When (cyclopentadienyl)tris(dimethylamido)hafnium adsorbed on a full inhibitor layer of hexanethiol (bound by HexSH → C6H13S* + ½ H2; 5.7 per nm²) on bare Ru(0001) (1.57 nm² cell, gas at 10 Pa) is calculated with transition-state theory on rev-vdW-DF2//r2SCAN+rVV10 (remark: not checked against measurements; with estimated vibrations), the log10 of the equilibrium fractional coverage by the intact molecule, ignoring reactions (250 °C) is -12.2.